First-principles data

nitrosyl iodide (NOI) (Pnma); r2SCAN; least direct gap in r2SCAN, from whose bands the model starts: 1.39 eV
PbPd₂O₆ (P3̄1m); r2SCAN; least direct gap in r2SCAN, from whose bands the model starts: 1.48 eV